Calculated properties

| Formula | Space group | System | Functional | Remark | Formation enthalpy [eV] |
|---|---|---|---|---|---|
| Mg5ZnCdSe7 | Imm2 | neutral Cd interstitial, 28-atom cell, from the pure elements | DFT (r2SCAN) | - | 2.6 |
| LaB6 | Pm-3m, cubic | neutral B interstitial (B_i), 28-atom simulation cell, B-rich chemical potentials | DFT-PBEsol | - | 4.1 |
| L11 NiCu | R-3m, rhombohedral | neutral Cu vacancy defect (Vac_Cu), 32-atom simulation cell, Cu-rich chemical potentials | MACE-MPA-0 (machine-learned potential) | - | 1.3 |
| Sn3Si5 | Cmm2, orthorhombic | neutral Si vacancy defect (Vac_Si) (site 3 of 3), 32-atom simulation cell, Si-rich chemical potentials | LAK | doubtful: it includes the strain energy of another functional's geometry | 1.7 |
| SnGeSSe | R3m, rhombohedral | neutral Ge vacancy defect (Vac_Ge), pure-element reservoirs, 28-atom supercell | optB86b-vdW | doubtful: it includes the strain energy of another functional's geometry | 0.9 |
| In2GaAlN4 | I-4 | neutral Al-on-Ga antisite, 32-atom cell, from the pure elements | DFT-PBE | - | -1.8 |
| Mo2SSe3 | P3m1, trigonal | neutral S vacancy defect (Vac_S), (0001) biaxial strain ε = -1%, 24-atom cell, relative to the pure elements | PBE+D3(BJ) | - | 3.5 |
| Th2Ga | I4/mcm, tetragonal | neutral Th vacancy defect (Vac_Th), 24-atom simulation cell, Th-rich chemical potentials | DFT-PBEsol | - | 3.0 |
| In3GaN4 | P3m1, trigonal | neutral In vacancy defect (Vac_In) (site 2 of 3), pure-element reservoirs, 32-atom supercell | DFT-PBE | - | 5.9 |
| Al5PAs3Sb | P1, triclinic | neutral Al vacancy defect (Vac_Al) (next to 1 As, 1 P and 2 Sb), pure-element reservoirs, 30-atom supercell | r2SCAN+D4 | doubtful: it includes the strain energy of another functional's geometry | 3.3 |
| Mg2ZnO3 | P-3m1 | neutral O vacancy (next to 6 Mg), 24-atom cell, from the pure elements | PBE+D3(BJ) | - | 6.9 |
| NaLiAl2O4 | C2/m, monoclinic | neutral Na antisite on the Li site (Na_Li), pure-element reservoirs, 32-atom supercell | DFT (LDA) | doubtful: it includes the strain energy of another functional's geometry | 0.6 |
| 3R-MoTe2 | - | neutral Mo vacancy defect (Vac_Mo), 36-atom simulation cell, Mo-rich chemical potentials | PET-OMat-S (machine-learned potential) | doubtful: it includes the strain energy of another functional's geometry | 3.5 |
| WTiO4 | Pnc2, orthorhombic | neutral Ti antisite on the W site (Ti_W), pure-element reservoirs, 24-atom supercell | DFT-PBEsol | - | -4.0 |
| Ag6ZnSn | Pmm2, orthorhombic | neutral Sn antisite on the Zn site (Sn_Zn), pure-element reservoirs, 32-atom supercell | PET-MAD-S 1.6 (machine-learned potential) | - | 0.2 |
| W3MoS8 | Imm2 | neutral W vacancy (site 1 of 2), 24-atom cell, from the pure elements | vdW-DF-cx | - | 6.5 |
| InScZnO4 | R3m, rhombohedral | neutral F interstitial (F_i), pure-element reservoirs, 28-atom supercell | DFT-PBEsol | - | -0.9 |
| perovskite LaScO3 | - | neutral La vacancy defect (Vac_La), pure-element reservoirs, 40-atom supercell | DFT (r2SCAN) | doubtful: it includes the strain energy of another functional's geometry | 13.6 |
| SnSiO4 | Cmmm, orthorhombic | neutral Si vacancy defect (Vac_Si), pure-element reservoirs, 24-atom supercell | SevenNet-0+D3(BJ) (machine-learned potential) | - | 13.5 |
| M'-YTaO4 | P2/c, monoclinic | neutral Y antisite on the Ta site (Y_Ta), pure-element reservoirs, 24-atom supercell | MACE-MPA-0 (machine-learned potential) | - | 3.8 |
| YNi2Si2 | I4/mmm, tetragonal | neutral Si vacancy defect (Vac_Si), pure-element reservoirs, 25-atom supercell | DFT-PBEsol | - | 3.3 |
| Sc3AlN4 | Pmmm, orthorhombic | neutral Sc vacancy defect (Vac_Sc) (site 1 of 2), biaxially strained by +0.75% in the (100) plane ({110} in cubic notation), cell of 32 atoms, elemental reference states | PET-OMat-S (machine-learned potential) | - | 9.1 |
| PdAs2 | I4/mmm, tetragonal | neutral As vacancy defect (Vac_As), 27-atom simulation cell, As-rich chemical potentials | PET-OMAD-S (machine-learned potential) | doubtful: it includes the strain energy of another functional's geometry | 0.0 |
| W2MoSi6 | C222 | neutral W vacancy, 36-atom cell, from the pure elements | DFT (r2SCAN) | - | 2.5 |
| WS3 | Imma, orthorhombic | neutral Li interstitial (Li_i), 32-atom simulation cell, S-rich chemical potentials | DFT-PBEsol | - | -1.8 |
| In2BAs3 | P3m1 | neutral In interstitial, under +3% of biaxial strain in the (0001) plane (on the ordered crystal's own axes), 24-atom cell, from the pure elements | PET-OMat-S (machine-learned potential) | - | 0.9 |
| SnW2MoS8 | P3m1, trigonal | neutral S vacancy defect (Vac_S) (site 6 of 8), pure-element reservoirs, 36-atom supercell | DFT-PBE | doubtful: it includes the strain energy of another functional's geometry | 3.0 |
| ZrTi3Si8 | Amm2 | neutral Ti vacancy (site 2 of 2), 36-atom cell, from the pure elements | vdW-DF-C09 | doubtful: it includes the strain energy of another functional's geometry | 3.1 |
| ScAlO3 | R3c | neutral Sc-on-Al antisite, 40-atom cell, from the pure elements | DFT-PBEsol | doubtful: it includes the strain energy of another functional's geometry | -1.1 |
| Ta6CN2 | P312, trigonal | neutral C antisite on the N site (C_N) (site 1 of 2), pure-element reservoirs, 27-atom supercell | PET-OMat-S (machine-learned potential) | - | 1.0 |
| TiAg | P4/nmm | neutral Ti interstitial, 32-atom cell, Ag-rich | DFT (r2SCAN) | doubtful: it includes the strain energy of another functional's geometry | 5.2 |
| spinel MgGa2O4 | Fd-3m | neutral Ga vacancy, 28-atom cell, from the pure elements | MACE-MPA-0 (machine-learned potential) | - | 9.2 |